DFT results

We ran hybrid DFT (HSE06) on the C interstitial near the SiO2/4H-SiC(1-100) interface (0.9 Å into the 4H-SiC from interface 1, bonded to 3 C at charge +2, bonded to 3 C + 1 Si at charge -4) (remark: one site in one model; one charge is only metastable; includes a wider rearrangement of the stack; the defect moves or rebonds away from this site; not converged with the cell's size; an unsure charge correction; this method missed its lab check) and found that its E_opt(-3 → -4) above EV of 4H-SiC is 3.72 eV, its structural relaxation energy after vertical charging, q = -3 to q = -4 is 0.57 eV, its E_opt(-4 → -3) above EV of 4H-SiC is 2.55 eV, its structural relaxation energy after vertical charging, q = -4 to q = -3 is 0.60 eV and its mass-weighted structural difference between the equilibrium geometries in charge states -3 and -4 is 1.4 amu^½ Å.